Simulation summary

compound & space group & case & theory & remark & result \\
\hline
bare TiN(100) & - & bis(tert-butylimido)bis(dimethylamido)molybdenum adsorbed, 1.78 nm² cell & r²SCAN+rVV10 & - & adsorption-induced change in cell dipole moment, positive with the positive end outward 0.12 e Å; adsorption-induced change in work function, ΔW -0.14 eV; zero-point energy correction to the adsorption energy 0.11 eV; harmonic adsorption entropy at 250 °C and 1 bar -322 J/(mol K) \\
α-Al2O3 & R-3c, no. 167 & substitutional C impurity at the Al site complexed with a substitutional C impurity at the Al site, charge +2, atom: C with 3 O at 1.27 to 1.32 Å, part of the defect & HSE06 ΔSCF on r²SCAN geometries & such values missed their lab check & C 1s core-level binding energy shift relative to substitutional C on the Al site in charge state +1 0.03 eV \\